Computed values

1. Na₃NbO₈ (sodium niobium oxide) [I-42m, no. 121]: MACE-MPA-0 (machine-learned potential) V/N 13.5 Å³ per atom
2. Hf₂Fe₃Si (hafnium iron silicide) [P6₃/mmc, no. 194]: PBE V/N 14.1 Å³ per atom
3. intermetallic Ca₂HfMnBi₄ [P-4m2, no. 115]: PBE (remark: doubtful: it includes the strain energy of another functional's geometry) formation enthalpy -0.33 eV atom⁻¹
4. Cs₂PbSnI₆ (cesium lead tin iodide) [Pmc2₁, no. 26]: LDA incompressibility 18 GPa
5. Ta₂NbV₃N₆ (tantalum niobium vanadium nitride) [P-6, no. 174]: r2SCAN V/N 10.5 Å³ per atom
6. MgZnSi₂O₆ [R3, no. 146]: MACE-MPA-0 (machine-learned potential) modulus of rigidity (Hill average) 89.55 GPa, Young's modulus (Voigt–Reuss–Hill average) 230.2 GPa, elastic constant C11 392.2 GPa, elastic constant C12 142.0 GPa, elastic constant C13 71.90 GPa, elastic constant C33 288.2 GPa
7. SrInMnO₄ (strontium indium manganese oxide) [Pnma, no. 62]: r2SCAN magnetization M 0.00 μ_B/atom
8. Mg₃SSe₂ [I-4m2, no. 119]: PBEsol (remark: without LO-TO splitting) highest optical phonon frequency at Γ 350 cm-1